DFT results

* HexSH adsorbed on Si(100)-(2×1), with one Cl on each dimer atom, molecular adsorbate, areal density 0.85 nm⁻²: r2SCAN+rVV10 (remark: not checked against measurements) adsorption energy (negative if bound) -0.45 eV
* bilayer of a-HfO₂ on top of a-InGaZn₄O₇, O atom (bonded to 3 Zn at 1.92 to 2.22 Å and 1 Hf at 2.17 Å; 3.3 Å from the defect's centre; 1.2 Å into the amorphous InGaZn4O7 from the interface) at an O vacancy with added 2 H (charge +2; 0.1 Å into the amorphous InGaZn4O7 from the interface) in a stack: PBEsol ΔSCF on HSE06 geometries (remark: atoms' shifts narrowly missed their lab check; one small model of the interface; includes a wider rearrangement of the stack) core-level O 1s binding-energy shift (relative to the mean line inside the amorphous InGaZn4O7 without the defect) 0.28 eV, initial-state part of the O 1s shift (relative to the mean line inside the amorphous InGaZn4O7 without the defect) 0.29 eV, final-state (screening) part of the O 1s shift (relative to the mean line inside the amorphous InGaZn4O7 without the defect) -0.01 eV
* AlN (wurtzite), Be content 12.5% and Si content 12.5% of cation sites, cell and ions relaxed to zero stress, one Al₃₆Be₆Si₆N₄₈ SQS cell, single ferroelectric domain: PBEsol (remark: the same calculation in r2SCAN+rVV10 missed its lab check) piezoelectric constant d33 5.3 pm/V, piezoelectric constant d31 -2.2 pm/V, piezoelectric constant d15 -2.6 pm/V, piezoelectric constant d33,f of a clamped film (along c) 4.00 pm/V
* CH₂CNC adsorbed on Ru(0001) with an N precoverage of 3.9 nm⁻², slab cell with a surface area of 1.02 nm²: rev-vdW-DF2 (remark: the layer rearranges into a higher form than its reference, and a lower one may exist; the search may have missed a lower arrangement of the layer) shortest bond from adsorbate C to surface Ru 1.98 Å, shortest bond from adsorbate N to surface Ru 2.20 Å, longest C-N bond length within the adsorbate 1.40 Å, C-C bond length within the adsorbate 1.44 Å, longest C-H bond length within the adsorbate 1.10 Å